- ordered WS0.75Se1.25 in P3m1, +0.75% uniaxial strain parallel to [0001]: rev-vdW-DF2 average volume per atom 20 Å^3/atom
- Ag4HfS4 in I-42m: PET-OMAD-S (machine-learned potential) average volume per atom 22 Å^3/atom